Calculated properties

[r²SCAN-D4//ωB97X-D3(BJ)] the gas-phase oxidative addition PtCl2(CO)2 + CH3CH2I → Pt(C2H5)Cl2I(CO)2 (remark: the same calculation in ωB97M-V missed its lab check on transition metals' reaction enthalpies): molar reaction enthalpy ΔrH at T = 298 K = 51.2 kJ mol⁻¹
[r²SCAN-D4//PBE0-D3(BJ)] the gas-phase reaction Rh(iPr-amd)(chd) + NH3 → Rh(NH2)(chd) + HiPr-amd, chd: 1,3-cyclohexadiene, iPr-amd: N,N'-diisopropylacetamidinato (remark: not checked against measurements): ΔH(298 K) of reaction = 103.3 kJ mol⁻¹
[r²SCAN-D4//PBE0-D3(BJ)] gas-phase reaction GaMe2Cl + NH3 → GaMe2(NH2) + HCl (remark: not checked against measurements): ΔH(298 K) of reaction = 87.5 kJ mol⁻¹
[PW6B95-D3(BJ)//ωB97X-D3(BJ)] gas-phase oxidative addition of NH3 to CuCl to form CuH(NH2)Cl (remark: the same calculation in ωB97M-V missed its lab check on transition metals' reaction enthalpies; a species has a lower, rearranged form; a species is a high-lying triplet, not what would really form): molar reaction enthalpy ΔrH at T = 298 K = 199.3 kJ mol⁻¹
[PBE0-D3(BJ)] the gas-phase reaction RhF3 → RhF2 + F (remark: not checked against measurements): enthalpy change for the reaction at 298 K = 245.6 kJ mol⁻¹, reaction entropy change, ΔSr, at 298 K and 1 bar = 113 J/(mol K)
[ωB97M-V//PBE0-D3(BJ)] the gas-phase reaction BiH2(OSiMe3) → BiH + SiMe3(OH) (remark: not checked against measurements; spin-orbit coupling is treated only roughly): ΔH(298 K) of reaction = 7.9 kJ mol⁻¹, Gibbs energy change on reaction at 298 K and 1 bar = -33 kJ mol⁻¹, Gibbs energy change on reaction at 500 K and 1 bar = -63 kJ mol⁻¹, Gibbs energy change on reaction at 700 K and 1 bar = -92 kJ mol⁻¹
[PW6B95-D3(BJ)//ωB97X-D3(BJ)] the gas-phase abstraction CuI + SiH3 → Cu + SiH3I (remark: the same calculation in ωB97M-V missed its lab check on transition metals' reaction enthalpies): molar reaction enthalpy ΔrH at T = 298 K = -42.6 kJ mol⁻¹
[CCSD(T)//PBE0-D3(BJ)] gas-phase reaction Ir(C5Me5)(C2H4)2 + NH3 → Ir(NH2)(C2H4)2 + C5Me5H (remark: not checked against measurements): ΔH(298 K) of reaction = 243.1 kJ mol⁻¹
[ωB97M-V//PBE0-D3(BJ)] gas-phase reaction Al(CH3)BrCl → AlBr + CH3Cl (remark: not checked against measurements): enthalpy change for the reaction at 298 K = 283.1 kJ mol⁻¹
[CCSD(T)//PBE0-D3(BJ)] gas-phase reaction Si3H8 → SiH(SiH3) + SiH4: ΔH(298 K) of reaction = 224.1 kJ mol⁻¹
[r²SCAN-D4//PBE0-D3(BJ)] gas-phase reaction Al(iPr-amd)Cl2 → AlHCl2 + CH3CH(CH3)NC(CH3)NC(CH3)CH3, iPr-amd: N,N'-diisopropylacetamidinate (remark: not checked against measurements): enthalpy change for the reaction at 298 K = 314.2 kJ mol⁻¹
[r²SCAN-D4//ωB97X-D3(BJ)] the gas-phase oxidative addition CoCp(CO) + CH3OH → CoH(CH3O)Cp(CO) (remark: the same calculation in ωB97M-V missed its lab check on transition metals' reaction enthalpies): molar reaction enthalpy ΔrH at T = 298 K = -6.4 kJ mol⁻¹
[ωB97M-V//PBE0-D3(BJ)] gas-phase reaction Si(NHMe)(NMe2)3 → SiH(NMe2)3 + HN=CH2 (remark: not checked against measurements): ΔH(298 K) of reaction = 178.3 kJ mol⁻¹, Gibbs energy change on reaction at 298 K and 1 bar = 129 kJ mol⁻¹, Gibbs energy change on reaction at 500 K and 1 bar = 95 kJ mol⁻¹, Gibbs energy change on reaction at 700 K and 1 bar = 62 kJ mol⁻¹
[PBE0-D3(BJ)] the gas-phase reaction La(OEt)3 → La(OH)(OEt)2 + C2H4 (remark: not checked against measurements): ΔH(298 K) of reaction = 72.9 kJ mol⁻¹, ΔS(298 K, 1 bar) for the reaction = 156 J/(mol K)
[r²SCAN-D4//ωB97X-D3(BJ)] reaction of SiCl(CH3)3 with Si2H6 to form CH3Si(CH3)2SiH3 and SiH3Cl in the gas phase (remark: not checked against measurements): molar reaction enthalpy ΔrH at T = 298 K = 32.7 kJ mol⁻¹
[PW6B95-D3(BJ)//ωB97X-D3(BJ)] gas-phase oxidative addition IrCp(CO) + SiH2Cl2 → IrH(SiHCl2)Cp(CO) (remark: the same calculation in ωB97M-V missed its lab check on transition metals' reaction enthalpies; strong spin-orbit coupling is left out): molar reaction enthalpy ΔrH at T = 298 K = -314.1 kJ mol⁻¹
[PBE0-D3(BJ)] gas-phase reaction Hf(NEt2)4 → Hf(NHEt)(NEt2)3 + C2H4 (remark: not checked against measurements): ΔH(298 K) of reaction = 86.5 kJ mol⁻¹, ΔS(298 K, 1 bar) for the reaction = 165 J/(mol K)
[PBE0-D3(BJ)//ωB97X-D3(BJ)] reaction of SiH3N(CH3)2 with SiHCl3 to form SiH3SiCl3 and HN(CH3)2 in the gas phase (remark: not checked against measurements): molar reaction enthalpy ΔrH at T = 298 K = 32.9 kJ mol⁻¹
[ωB97M-V//ωB97X-D3(BJ)] gas-phase oxidative addition of HCl to IrH(CO)3 to form IrH2Cl(CO)3 (remark: this method missed its lab check on transition metals' reaction enthalpies): molar reaction enthalpy ΔrH at T = 298 K = -93.2 kJ mol⁻¹, ΔG of reaction at 100 °C and 1 bar = -37.6 kJ mol⁻¹, ΔG of reaction at 200 °C and 1 bar = -22.1 kJ mol⁻¹, ΔG of reaction at 300 °C and 1 bar = -6.6 kJ mol⁻¹, ΔG of reaction at 400 °C and 1 bar = 8.8 kJ mol⁻¹
[PBE0-D3(BJ)] gas-phase reaction BH2F → BH + HF (remark: not checked against measurements): ΔH(298 K) of reaction = 505.1 kJ mol⁻¹, ΔS(298 K, 1 bar) for the reaction = 123 J/(mol K)
[ωB97M-V//ωB97X-D3(BJ)] metathesis reaction InCl3 + AlH3 → InHCl2 + AlH2Cl in the gas phase (remark: not checked against measurements): molar reaction enthalpy ΔrH at T = 298 K = -77.1 kJ mol⁻¹, ΔG of reaction at 100 °C and 1 bar = -85.6 kJ mol⁻¹, ΔG of reaction at 200 °C and 1 bar = -88.3 kJ mol⁻¹, ΔG of reaction at 300 °C and 1 bar = -91.1 kJ mol⁻¹, ΔG of reaction at 400 °C and 1 bar = -94.1 kJ mol⁻¹
[r²SCAN-D4//ωB97X-D3(BJ)] gas-phase oxidative addition of H2O to RhCl(PF3) to form RhH(OH)Cl(PF3) (remark: the same calculation in ωB97M-V missed its lab check on transition metals' reaction enthalpies; a species has a lower, rearranged form): molar reaction enthalpy ΔrH at T = 298 K = -72.0 kJ mol⁻¹
[optB88-vdW//PBE0-D3(BJ)] gas-phase reaction Si(CH3)3(N(C(CH3)(NCH(CH3)2))(CH(CH3)2)) → Si(CH3)3(NHCH(CH3)2) + CH3CH(CH3)NCCH2 (remark: not checked against measurements): enthalpy change for the reaction at 298 K = 111.2 kJ mol⁻¹
[CCSD(T)//PBE0-D3(BJ)] gas-phase reaction Ti(NiPr2)(OMe)3 → Ti(NHiPr)(OMe)3 + propene (remark: not checked against measurements): ΔH(298 K) of reaction = 75.8 kJ mol⁻¹
[r²SCAN-D4//PBE0-D3(BJ)] gas-phase reaction Co(acac)(cod) + H2 → CoH(cod) + Hacac, acac: acetylacetonato, cod: 1,5-cyclooctadiene (remark: not checked against measurements; a ground state's spin is unsure): ΔH(298 K) of reaction = 193.9 kJ mol⁻¹
[r²SCAN-D4//PBE0-D3(BJ)] gas-phase reaction Al(C2H5)2(EtCp) → Al(cyclo[C(CH2CH2)CHCHCHCH])(C2H5) + C2H6 (remark: not checked against measurements): enthalpy change for the reaction at 298 K = 54.8 kJ mol⁻¹
[rev-vdW-DF2//PBE0-D3(BJ)] gas-phase reaction BH2Br → BBr + H2 (remark: not checked against measurements): enthalpy change for the reaction at 298 K = 268.2 kJ mol⁻¹
[PBE0-D3(BJ)] the gas-phase reaction Al(CH3O)Cl2 → AlCl2 + CH3O (remark: not checked against measurements): enthalpy change for the reaction at 298 K = 438.6 kJ mol⁻¹, reaction entropy change, ΔSr, at 298 K and 1 bar = 160 J/(mol K)
[ωB97M-V//PBE0-D3(BJ)] the gas-phase reaction Ru(allyl)2(CO)2 + NH3 → Ru(allyl)(NH2)(CO)2 + propene (remark: not checked against measurements): ΔH(298 K) of reaction = 91.1 kJ mol⁻¹, Gibbs energy change on reaction at 298 K and 1 bar = 77 kJ mol⁻¹, Gibbs energy change on reaction at 500 K and 1 bar = 67 kJ mol⁻¹, Gibbs energy change on reaction at 700 K and 1 bar = 58 kJ mol⁻¹
[PW6B95-D3(BJ)//ωB97X-D3(BJ)] the gas-phase oxygen transfer Ir(acac)(CO) + N2O → IrO(acac)(CO) + N2, acac: acetylacetonate (remark: the same calculation in ωB97M-V missed its lab check on transition metals' reaction enthalpies; strong spin-orbit coupling is left out): molar reaction enthalpy ΔrH at T = 298 K = -214.8 kJ mol⁻¹
[rev-vdW-DF2//PBE0-D3(BJ)] the gas-phase reaction Al(N(CH3)2)Br2 → AlBr2 + N(CH3)2 (remark: not checked against measurements): enthalpy change for the reaction at 298 K = 353.9 kJ mol⁻¹
[PBE0-D3(BJ)//ωB97X-D3(BJ)] gas-phase oxidative addition Ir(acac)(CO)2 + N2H4 → Ir(acac)(NH2)2(CO)2, acac: acetylacetonate (remark: the same calculation in ωB97M-V missed its lab check on transition metals' reaction enthalpies): molar reaction enthalpy ΔrH at T = 298 K = -21.2 kJ mol⁻¹